compound; space group; system; functional; result
HfNiSi; #62; -; r2SCAN; magnetic moment 0.00 μB/atom
Bi₂Cu₂Se₅; #194; -; r2SCAN+rVV10; "density ρ 7.06 g/cm^3; E_compound − E_competing phases 89 meV/atom; cohesive energy of the solid 3.22 eV atom⁻¹; density of states at the Fermi level 0.25 per eV per atom"
LaMnSi; #129; -; r2SCAN; volume per atom 22.2 A^3/atom
Hf2Mn4Zn3C3; C2/m; -; r2SCAN; "largest site-resolved magnetic moment 2.62 Bohr magnetons; saturation magnetization 0.00 T; absolute spin polarisation at the Fermi level 0.00 %; min(E_non-FM) − EFM -46.4 meV per magnetic atom"
AsSbSe₄; #14; -; r2SCAN+rVV10; heat of formation -0.17 eV atom⁻¹
Sn3Sb4; P-43m; -; r2SCAN+rVV10; calculated smallest valence-to-conduction band separation at the same k-point 0.23 eV
K₂LiO₉Ta₃; #65; -; HSE06; calculated bandgap energy 3.63 eV
ZnGa2Sb2Te; Imm2; -; HSE06 with spin-orbit coupling; calculated bandgap energy 0.93 eV
Cu₄NiP₂; #72; -; PET-MAD, harmonic, on a structure that the potential relaxed and DFT didn't; "wavenumber of the lowest-lying q = 0 optical phonon computed with an ML potential (negative for an unstable mode) -34 cm⁻¹; ω_max(Γ) (MLIP, no LO-TO splitting) 361 cm⁻¹; lowest phonon frequency at cell-doubling wavevectors from a machine-learning potential (negative if imaginary) -39 cm⁻¹; most negative phonon frequency (MLIP, 0 if no imaginary modes) -39 cm⁻¹; upper limit of the phonon spectrum predicted by an ML potential 367 cm⁻¹"
MgO₃Re; #2; ISPIN = 1; r2SCAN+U; heat of formation -2.15 eV atom⁻¹
O₅Pr₂Ru; #85; -; r2SCAN; density ρ 6.76 g/cm^3
BaCdInBi2; I-4m2; -; r2SCAN+rVV10; heat of formation -0.43 eV atom⁻¹